Simulation summary

the transition state of the gas-phase ligand exchange MoOCl4 + Ga(CH3)3 → MoO(CH3)Cl3 + Ga(CH3)2Cl (singlet path) was studied in ωB97X-D3(BJ), where its Ga-Cl distance (forming bond) equals 2.25 Å and its Ga-Cl Mayer bond order (forming bond) equals 0.67.